First-principles data

[optB88-vdW on rev-vdW-DF2 geometries] bare Ta(110), ordered monolayer of the carboxylic acid C12H24O2 (R-COOH → RCOO* + ½ H2, R = undecyl) (remark: not checked against measurements; a small difference, which magnifies errors; at one density or more, a carboxylate has bent over, and binds through its carbon too): ΔE_rxn per additional molecule for a coverage change from 3.72 to 4.35 nm⁻² (exothermic if negative) = -3.3 eV, ΔE_rxn per additional molecule for a coverage change from 4.35 to 5.21 nm⁻² (exothermic if negative) = -3.7 eV
[BEEF-vdW on rev-vdW-DF2 geometries] Si(111), with one OH on each top Si atom, ordered monolayer of the aminosilane C10H17NSi (O-H* + R-SiMe2(NMe2) → O-SiMe2R* + HNMe2, R = phenyl) (remark: not checked against measurements; a small difference, which magnifies errors; at one density or more, includes a rearrangement of the surface): ΔE_rxn per additional molecule for a coverage change from 2.61 to 3.13 nm⁻² (exothermic if negative) = 1.7 eV
[r2SCAN+rVV10 on rev-vdW-DF2 geometries] bare Ag(111), ordered monolayer of the amine C12H27N (R-NH2 → RNH2*, R = dodecyl) (remark: not checked against measurements; a small difference, which magnifies errors): ΔE_rxn per additional molecule for a coverage change from 3.97 to 4.63 nm⁻² (exothermic if negative) = -1.2 eV
[optB88-vdW on rev-vdW-DF2 geometries] adsorbate-free Al(111) surface, ordered monolayer of the carboxylic acid C12H22O2 (R-COOH → RCOO* + ½ H2, R = undec-10-enyl) (remark: not checked against measurements; a thicker slab binds a little more weakly; a small difference, which magnifies errors): ΔE_rxn per additional molecule for a coverage change from 3.63 to 4.15 nm⁻² (exothermic if negative) = -3.2 eV, ΔE_rxn per additional molecule for a coverage change from 4.15 to 4.84 nm⁻² (exothermic if negative) = -3.0 eV